Relaxed structures from a DFT study of Re on Zn's site in MgZn7Se8 (F-43m)

They can include metastable forms and reference structures, such as a clean host or a free molecule. Learned potentials proposed many of the starting structures, and made any amorphous part.

A periodic cell (Mg4ReSe32Zn27, charge -1, net moment 4 μB), relaxed in DD-RSH-CAM with forces of up to 0.18 eV/Å left:
64
Lattice="0 11.4043 0 -11.4043 0 0 0 0 11.4043" pbc="T T T"
Zn -8.537 2.866 0.012
Zn -2.862 8.542 0.004
Se -4.276 1.411 1.405
Se -1.416 4.268 1.407
Se -9.993 7.128 1.404
Se -7.136 9.989 1.406
Se -1.447 9.956 1.439
Se -9.947 1.456 1.451
Se -7.141 4.262 1.459
Se -4.253 7.15 1.462
Zn -2.853 0 2.845
Zn 0.001 8.551 2.845
Zn -8.544 0.004 2.855
Zn -11.401 2.859 2.855
Zn -5.668 2.861 2.859
Zn -8.544 5.734 2.857
Zn -2.844 5.68 2.855
Zn -5.724 8.56 2.854
Se -7.146 1.458 4.244
Se -4.205 4.224 4.239
Se -9.946 4.257 4.244
Se -7.183 7.2 4.236
Se -1.447 7.155 4.247
Se -4.249 9.956 4.247
Se -1.412 1.412 4.27
Se -9.992 9.993 4.27
Re -5.753 5.655 5.644
Mg -5.697 0.006 5.695
Zn -8.555 2.849 5.708
Zn -2.835 2.841 5.7
Mg -11.397 5.707 5.695
Zn -2.863 8.54 5.71
Zn -8.564 8.569 5.7
Zn -0.008 11.396 5.709
Se -9.989 1.415 7.126
Se -1.442 4.257 7.149
Se -4.257 7.145 7.127
Se -7.145 9.96 7.149
Se -1.426 9.977 7.128
Se -4.249 1.451 7.155
Se -7.182 4.222 7.173
Se -9.953 7.155 7.155
Zn -2.866 5.727 8.523
Zn -5.675 8.536 8.523
Zn -8.547 0.001 8.551
Zn -11.401 2.856 8.552
Zn -5.722 2.851 8.551
Zn -8.553 5.682 8.552
Zn -0.011 8.541 8.554
Zn -2.862 11.393 8.554
Se -1.451 1.448 9.946
Se -4.248 4.256 9.941
Se -7.147 7.155 9.941
Se -9.955 9.953 9.945
Se -7.131 1.419 9.991
Se -9.985 4.272 9.992
Se -1.428 7.123 9.984
Se -4.281 9.976 9.984
Mg -11.396 0.007 11.399
Zn -2.86 2.852 11.395
Mg -5.696 5.707 11.397
Zn -0.008 5.698 11.398
Zn -8.551 8.544 11.394
Zn -5.705 11.396 11.398

A periodic cell (Mg4ReSe32Zn27, net moment 1 μB), relaxed in DD-RSH-CAM:
64
Lattice="0 11.4043 0 -11.4043 0 0 0 0 11.4043" pbc="T T T"
Zn -8.556 2.848 0.01
Zn -0.012 5.7 0.007
Zn -5.703 11.392 0.006
Se -4.281 1.439 1.426
Se -7.144 4.26 1.438
Se -1.43 4.272 1.427
Se -9.964 7.122 1.426
Se -4.242 7.162 1.423
Se -7.132 9.973 1.427
Se -1.439 9.965 1.435
Se -9.956 1.447 1.453
Zn -2.841 0.014 2.837
Zn -2.838 5.731 2.834
Zn -11.389 8.562 2.836
Zn -5.673 8.565 2.834
Zn -8.546 0.004 2.853
Zn -11.399 2.857 2.853
Zn -5.692 2.88 2.861
Zn -8.523 5.712 2.861
Se -7.144 1.46 4.246
Se -9.944 4.259 4.246
Se -1.427 7.16 4.239
Se -4.244 9.977 4.239
Se -1.432 1.442 4.276
Se -4.297 4.37 4.291
Se -7.033 7.106 4.291
Se -9.962 9.972 4.276
Mg -5.697 0.009 5.692
Zn -8.593 2.81 5.692
Zn -2.867 2.882 5.687
Mg -11.395 5.707 5.692
Zn -8.522 8.537 5.687
Zn -2.843 8.561 5.667
Zn -0.011 11.393 5.695
Re -5.787 5.617 5.778
Se -4.301 7.103 7.03
Se -9.998 1.406 7.135
Se -4.251 1.459 7.141
Se -1.443 4.261 7.138
Se -9.944 7.153 7.142
Se -7.142 9.961 7.138
Se -1.432 9.971 7.123
Se -7.209 4.195 7.208
Zn -2.857 0.002 8.541
Zn -0.015 2.848 8.549
Zn -2.868 5.71 8.52
Zn -11.401 8.547 8.541
Zn -5.693 8.536 8.52
Zn -8.556 11.389 8.549
Zn -5.697 2.808 8.594
Zn -8.596 5.707 8.594
Se -4.251 4.258 9.943
Se -7.146 7.153 9.943
Se -7.144 1.404 9.994
Se -1.458 1.448 9.951
Se -10 4.26 9.994
Se -1.431 7.122 9.958
Se -9.956 9.946 9.951
Se -4.281 9.973 9.958
Mg -11.396 0.007 11.391
Zn -2.856 2.855 11.396
Mg -5.696 5.707 11.394
Zn -8.549 8.547 11.396
Zn -2.84 8.563 11.384

A periodic cell (Mg4ReSe32Zn27, net moment 3 μB), relaxed in DD-RSH-CAM:
64
Lattice="0 11.4043 0 -11.4043 0 0 0 0 11.4043" pbc="T T T"
Zn -8.531 2.872 0.032
Zn -2.871 8.532 0.02
Se -4.277 1.441 1.411
Se -9.949 1.454 1.443
Se -1.437 4.274 1.413
Se -9.963 7.127 1.411
Se -7.13 9.967 1.413
Se -1.447 9.956 1.425
Se -7.127 4.277 1.484
Se -4.265 7.138 1.484
Zn -8.544 0.001 2.834
Zn -2.843 0.011 2.821
Zn -11.402 2.86 2.834
Zn -11.392 8.56 2.821
Zn -5.671 2.859 2.882
Zn -8.545 5.733 2.882
Zn -2.837 5.692 2.876
Zn -5.712 8.568 2.875
Se -7.146 1.444 4.241
Se -9.96 4.257 4.241
Se -1.419 7.16 4.233
Se -4.244 9.984 4.233
Se -1.403 1.41 4.252
Se -4.184 4.226 4.339
Se -7.179 7.22 4.338
Se -9.994 10.001 4.252
Zn -2.798 8.606 5.644
Mg -5.7 0.003 5.695
Zn -8.616 2.787 5.667
Zn -2.782 2.777 5.75
Mg -11.401 5.704 5.695
Re -5.731 5.674 5.675
Zn -8.627 8.621 5.75
Zn -0.007 11.397 5.703
Se -4.246 7.157 7.007
Se -9.999 1.404 7.143
Se -7.203 4.201 7.103
Se -1.419 9.985 7.139
Se -4.251 1.428 7.162
Se -1.423 4.25 7.154
Se -9.976 7.152 7.162
Se -7.154 9.98 7.153
Zn -5.72 2.835 8.534
Zn -8.569 5.683 8.534
Zn -2.869 5.707 8.496
Zn -5.696 8.534 8.496
Zn -8.554 0.005 8.571
Zn -11.398 2.849 8.571
Zn -0.018 8.543 8.572
Zn -2.86 11.386 8.572
Se -4.267 4.265 9.918
Se -7.139 7.136 9.918
Se -7.131 1.433 9.992
Se -1.455 1.446 9.954
Se -9.97 4.272 9.992
Se -1.456 7.114 9.972
Se -9.958 9.949 9.955
Se -4.289 9.948 9.972
Mg -11.396 0.007 11.396
Zn -2.866 2.864 11.376
Mg -5.696 5.708 11.399
Zn -0.009 5.701 11.4
Zn -8.539 8.537 11.376
Zn -5.703 11.395 11.4

A periodic cell (Mg4ReSe32Zn27, net moment 5 μB), relaxed in DD-RSH-CAM with forces of up to 0.15 eV/Å left:
64
Lattice="0 11.4043 0 -11.4043 0 0 0 0 11.4043" pbc="T T T"
Zn -8.54 2.864 0.017
Zn -2.862 8.541 0.01
Se -4.274 1.42 1.403
Se -9.949 1.455 1.448
Se -1.421 4.272 1.406
Se -9.984 7.129 1.403
Se -7.132 9.983 1.406
Se -1.448 9.956 1.436
Se -7.139 4.265 1.46
Se -4.257 7.147 1.464
Zn -2.849 0.005 2.832
Zn -5.696 2.833 2.836
Zn -0.003 2.854 2.841
Zn -8.57 5.707 2.836
Zn -2.829 5.7 2.837
Zn -11.399 8.555 2.832
Zn -5.704 8.575 2.837
Zn -8.549 11.401 2.841
Se -7.15 1.448 4.243
Se -4.197 4.204 4.222
Se -9.956 4.254 4.243
Se -7.2 7.207 4.222
Se -1.441 7.155 4.24
Se -4.248 9.963 4.24
Se -1.411 1.412 4.264
Se -9.992 9.993 4.264
Mg -5.697 0.003 5.695
Zn -8.59 2.814 5.685
Zn -2.814 2.813 5.721
Mg -11.4 5.706 5.695
Re -5.728 5.676 5.683
Zn -8.591 8.59 5.721
Zn -2.821 8.582 5.679
Zn -0.004 11.4 5.702
Se -9.992 1.411 7.134
Se -1.44 4.255 7.15
Se -7.149 9.964 7.15
Se -1.416 9.988 7.131
Se -4.251 1.443 7.157
Se -7.203 4.201 7.18
Se -9.96 7.153 7.157
Se -4.211 7.192 7.159
Zn -2.84 5.701 8.55
Zn -5.702 8.564 8.55
Zn -8.553 0.002 8.561
Zn -5.706 2.826 8.566
Zn -11.402 2.851 8.561
Zn -8.577 5.697 8.567
Zn -0.013 8.546 8.563
Zn -2.858 11.39 8.563
Se -1.454 1.449 9.949
Se -4.256 4.258 9.935
Se -7.145 7.147 9.935
Se -9.955 9.949 9.949
Se -7.133 1.421 9.992
Se -9.983 4.27 9.992
Se -1.428 7.124 9.988
Se -4.28 9.975 9.988
Mg -11.397 0.006 11.397
Zn -2.861 2.858 11.387
Mg -5.696 5.708 11.396
Zn -0.004 5.699 11.399
Zn -8.546 8.543 11.387
Zn -5.704 11.399 11.399

A periodic cell (Mg4ReSe32Zn27, charge +2, net moment 3 μB), relaxed in DD-RSH-CAM:
64
Lattice="0 11.4043 0 -11.4043 0 0 0 0 11.4043" pbc="T T T"
Zn -8.567 2.837 0.006
Zn -0.012 5.698 0.003
Zn -5.705 11.391 0.003
Se -4.28 1.44 1.431
Se -7.144 4.26 1.429
Se -1.435 4.267 1.425
Se -9.964 7.123 1.431
Se -4.244 7.159 1.413
Se -7.136 9.969 1.425
Se -1.442 9.962 1.434
Se -9.959 1.445 1.455
Zn -2.838 0.006 2.828
Zn -5.773 2.809 2.808
Zn -0.003 2.846 2.842
Zn -8.594 5.63 2.808
Zn -2.791 5.781 2.779
Zn -11.397 8.565 2.827
Zn -5.622 8.613 2.779
Zn -8.558 11.4 2.841
Se -1.426 7.156 4.236
Se -4.247 9.977 4.236
Se -7.154 1.442 4.256
Se -1.441 1.441 4.269
Se -9.961 4.249 4.256
Se -4.304 4.384 4.291
Se -7.019 7.1 4.29
Se -9.962 9.963 4.269
Zn -2.797 8.606 5.612
Mg -5.695 0.002 5.687
Zn -8.635 2.768 5.651
Re -5.762 5.642 5.746
Mg -11.402 5.707 5.686
Zn -0.013 11.391 5.692
Zn -2.817 2.812 5.763
Zn -8.591 8.586 5.762
Se -4.31 7.093 7.016
Se -9.998 1.405 7.137
Se -4.264 1.443 7.144
Se -1.437 4.26 7.135
Se -9.959 7.139 7.144
Se -7.143 9.966 7.135
Se -1.437 9.966 7.122
Se -7.17 4.231 7.171
Zn -0.004 8.552 8.546
Zn -2.851 11.398 8.546
Zn -5.657 2.765 8.631
Zn -0.015 2.835 8.558
Zn -2.818 5.628 8.588
Zn -8.637 5.745 8.629
Zn -5.775 8.586 8.587
Zn -8.568 11.388 8.558
Se -1.465 1.443 9.949
Se -9.96 9.938 9.949
Se -7.149 1.404 9.99
Se -4.264 4.248 9.956
Se -9.999 4.255 9.989
Se -7.155 7.138 9.955
Se -1.439 7.124 9.953
Se -4.279 9.964 9.953
Mg -11.397 0.006 11.388
Zn -2.851 2.842 11.4
Mg -5.696 5.707 11.394
Zn -8.561 8.551 11.4
Zn -2.835 8.568 11.386

A periodic cell (Mg4ReSe32Zn27, charge -1, net moment 4 μB), relaxed in HSE06:
64
Lattice="0 11.4043 0 -11.4043 0 0 0 0 11.4043" pbc="T T T"
Zn -0.011 5.699 0.005
Zn -5.707 11.393 0.006
Se -4.271 1.409 1.41
Se -7.149 4.253 1.447
Se -1.421 4.269 1.416
Se -9.986 7.129 1.414
Se -7.137 9.987 1.418
Se -1.448 9.95 1.444
Se -9.944 1.462 1.451
Se -4.243 7.164 1.451
Zn -5.671 2.867 2.846
Zn -8.543 5.71 2.85
Zn -2.853 5.693 2.848
Zn -11.402 8.554 2.847
Zn -2.851 11.396 2.846
Zn -8.552 0.005 2.854
Zn -0.002 2.85 2.853
Zn -5.725 8.542 2.854
Se -7.155 1.47 4.234
Se -9.941 4.243 4.238
Se -4.241 4.259 4.236
Se -7.151 7.145 4.242
Se -1.456 7.164 4.238
Se -4.243 9.942 4.238
Se -1.415 1.409 4.266
Se -9.989 9.992 4.268
Mg -5.694 0.011 5.69
Zn -8.562 2.841 5.719
Zn -2.85 2.867 5.667
Re -5.735 5.647 5.729
Mg -11.393 5.71 5.691
Zn -2.859 8.541 5.72
Zn -8.538 8.552 5.668
Zn -0.011 11.393 5.702
Se -9.998 1.403 7.13
Se -1.451 4.253 7.144
Se -4.248 7.144 7.145
Se -9.939 7.171 7.15
Se -7.15 9.952 7.146
Se -1.424 9.986 7.132
Se -4.239 1.47 7.15
Se -7.204 4.22 7.198
Zn -2.859 0.005 8.547
Zn -0.002 2.858 8.541
Zn -2.854 5.71 8.537
Zn -0.004 8.548 8.546
Zn -5.673 8.551 8.533
Zn -8.549 11.396 8.544
Zn -5.724 2.841 8.557
Zn -8.571 5.703 8.566
Se -1.456 1.462 9.94
Se -4.242 4.243 9.936
Se -7.154 7.17 9.935
Se -9.946 9.943 9.941
Se -7.136 1.404 9.993
Se -9.997 4.273 9.992
Se -1.419 7.129 9.982
Se -4.273 9.992 9.984
Mg -11.398 0.006 11.393
Zn -2.857 2.85 11.401
Zn -8.546 2.858 11.402
Mg -5.695 5.71 11.389
Zn -8.551 8.548 11.403
Zn -2.852 8.554 11.397
